Calculated properties

According to a collision-limit estimate on r²SCAN-D4//PBE0-D3(BJ), the gas-phase reaction Ag(NMe2) → Ag + NMe2 (remark: not checked against measurements) has a log10 of an upper bound on the high-pressure rate constant in s⁻¹ (200 °C) of 4.4, a log10 of an upper bound on the high-pressure rate constant in s⁻¹ (300 °C) of 6.5 and a log10 of an upper bound on the high-pressure rate constant in s⁻¹ (400 °C) of 7.9.
At the a collision-limit estimate on ωB97M-V//PBE0-D3(BJ) level, the gas-phase reaction TaCl5(PH3) → TaCl5 + PH3 (remark: not checked against measurements) shows a log10 of an upper bound on the high-pressure rate constant in s⁻¹ (200 °C) of 11.0, a log10 of an upper bound on the high-pressure rate constant in s⁻¹ (300 °C) of 12.1 and a log10 of an upper bound on the high-pressure rate constant in s⁻¹ (400 °C) of 12.8.
According to a collision-limit estimate on CCSD(T)//PBE0-D3(BJ), the gas-phase reaction NH3 → NH2 + H (remark: not checked against measurements) has a log10 of an upper bound on the high-pressure rate constant in s⁻¹ (200 °C) of -32.4, a log10 of an upper bound on the high-pressure rate constant in s⁻¹ (300 °C) of -23.8 and a log10 of an upper bound on the high-pressure rate constant in s⁻¹ (400 °C) of -17.7.
According to a collision-limit estimate on r²SCAN-D4//PBE0-D3(BJ), the gas-phase reaction MoF4 → MoF3 + F (remark: not checked against measurements) has a log10 of an upper bound on the high-pressure rate constant in s⁻¹ (200 °C) of -33.5, a log10 of an upper bound on the high-pressure rate constant in s⁻¹ (300 °C) of -24.7 and a log10 of an upper bound on the high-pressure rate constant in s⁻¹ (400 °C) of -18.5.